{"compound": "MgIn2S4", "space_group": "Fd-3m", "system": "(100) surface", "method": "r²SCAN", "ionization energy [eV]": 6.15}
{"compound": "rhombohedral Al4CdSb4S(11-20) surface", "space_group": "R3m, No. 160", "method": "r²SCAN", "ionization energy [eV]": 5.24}
{"compound": "tetragonal Mn2La2O3Se2(105) surface", "space_group": "I4/mmm, No. 139", "method": "r²SCAN", "ionization energy [eV]": 3.36}
{"compound": "sylvanite (AuAgTe4)", "system": "(010) surface plane", "method": "r²SCAN+rVV10", "ionization energy [eV]": 4.71}
{"compound": "Bi4(P2Se6)3", "space_group": "P-1", "system": "(001) surface", "method": "r²SCAN+rVV10", "ionization energy [eV]": 5.88}
{"compound": "LiNbO3-type SnZnO3(11-20) surface", "method": "r²SCAN", "ionization energy [eV]": 7.21}
{"compound": "monoclinic ScTa3O9 (scandium tantalum oxide)", "space_group": "P21/m, No. 11", "system": "(10-2) surface plane", "method": "r²SCAN", "ionization energy [eV]": 7.23}
{"compound": "monoclinic Mg2CdZn2Te5 (magnesium cadmium zinc telluride)", "space_group": "C2, No. 5", "system": "(30-1) surface plane", "method": "r²SCAN+rVV10", "ionization energy [eV]": 5.70}
{"compound": "rhombohedral PbTiB2O6(0001) surface", "space_group": "R-3, No. 148", "method": "r²SCAN", "ionization energy [eV]": 5.31}
{"compound": "trigonal K4Hf5O12 (potassium hafnium oxide)", "space_group": "P-3m1, No. 164", "system": "(10-11) surface plane", "method": "r²SCAN", "ionization energy [eV]": 4.86}
{"compound": "orthorhombic Bi2GeO5(310) surface", "space_group": "Cmc21, No. 36", "method": "r²SCAN+rVV10", "ionization energy [eV]": 6.41}
{"compound": "monoclinic CdCu2GeSe2S2(100) surface", "space_group": "C2, No. 5", "method": "r²SCAN", "ionization energy [eV]": 5.03}
{"compound": "rhombohedral Ag2TcCl6 (silver technetium chloride)", "space_group": "R-3, No. 148", "system": "(0001) surface plane", "method": "r²SCAN+rVV10", "ionization energy [eV]": 7.05}
{"compound": "Cd5TeS4", "space_group": "I-4", "system": "(120) surface", "method": "r²SCAN", "ionization energy [eV]": 6.01}
{"compound": "cubic ordered Mg0.25Hg0.75Se(100) surface", "space_group": "P-43m, No. 215", "method": "r²SCAN", "ionization energy [eV]": 5.78}
{"compound": "sulvanite Cu3NbSe4", "space_group": "P-43m", "system": "(100) surface", "method": "r²SCAN+rVV10", "ionization energy [eV]": 4.75}
{"compound": "trigonal ZrSn2O6 (zirconium tin oxide)", "space_group": "P-31m, No. 162", "system": "(10-11) surface plane", "method": "r²SCAN", "ionization energy [eV]": 7.23}
{"compound": "Mg2ZnS3", "space_group": "Cc", "system": "(010) surface", "method": "r²SCAN+rVV10", "ionization energy [eV]": 6.71}
{"compound": "monoclinic Tl8S3Cl2(100) surface", "space_group": "C2/m, No. 12", "method": "r²SCAN+rVV10", "ionization energy [eV]": 5.30}
{"compound": "orthorhombic RbLiO (rubidium lithium oxide)", "space_group": "Pnma, No. 62", "system": "(001) surface plane", "method": "r²SCAN+rVV10", "ionization energy [eV]": 2.05}
{"compound": "La2MgTiO6", "space_group": "P21/c", "system": "(010) surface", "method": "r²SCAN", "ionization energy [eV]": 5.97}
{"compound": "orthorhombic Dy2Se3O12(100) surface", "space_group": "Pbcn, No. 60", "method": "r²SCAN", "remark": "4f levels left out", "ionization energy [eV]": 7.84}
{"compound": "CoGeS", "space_group": "Pbca", "system": "(001) surface, no spin", "method": "r²SCAN", "ionization energy [eV]": 5.39}
{"compound": "rhombohedral ordered GeTe0.5S0.5(10-14) surface", "space_group": "R-3m, No. 166", "method": "r²SCAN", "ionization energy [eV]": 4.35}
{"compound": "triclinic Gd2Mo4O15 (gadolinium molybdenum oxide)", "space_group": "P-1, No. 2", "system": "(1-10) surface plane", "method": "r²SCAN", "ionization energy [eV]": 6.97}
{"compound": "orthorhombic Zn2BeO3 (zinc beryllium oxide)", "space_group": "Cmc21, No. 36", "system": "(010) surface plane", "method": "r²SCAN", "ionization energy [eV]": 6.34}
{"compound": "tetragonal Al3CuAs2Te2(001) surface", "space_group": "P-4m2, No. 115", "method": "r²SCAN", "ionization energy [eV]": 5.61}
{"compound": "monoclinic Ni2BiBP2O10(110) surface", "space_group": "P21/m, No. 11", "method": "r²SCAN+U", "ionization energy [eV]": 6.55}
{"compound": "tetragonal Y4In2O (yttrium indium oxide)", "space_group": "I4/mmm, No. 139", "system": "(001) surface plane", "method": "r²SCAN", "ionization energy [eV]": 3.25}
{"compound": "spinel Cr2CdO4(100) surface", "method": "r²SCAN+U", "ionization energy [eV]": 4.25}
{"compound": "monoclinic Zn2GeSiN4(102) surface", "space_group": "P21, No. 4", "method": "r²SCAN", "ionization energy [eV]": 5.63}
{"compound": "orthorhombic Pb3O4 (lead oxide)", "space_group": "Pbam, No. 55", "system": "(110) surface plane", "method": "r²SCAN", "ionization energy [eV]": 5.52}